Calculated properties

At the r2SCAN meta-GGA level, CdTe (F-43m) with Sb on 6.25% of the Te sites (9.0×10²⁰ cm⁻³) (periodic array of neutral dopants, at the undoped r2SCAN+rVV10 lattice, no spin-orbit coupling) (remark: not checked against measurements) shows a mean energy of the Sb p level in the valence band above the valence band edge of -0.47 eV, a bottom of the Sb p level in the valence band (above the valence band edge) of -0.72 eV, an upper edge of the Sb p band in the valence band, relative to the VBM of -0.24 eV, an electron occupancy of the resonant Sb p level in the valence band of 100 % and a share on Sb of the Sb p level in the valence band of 31 %.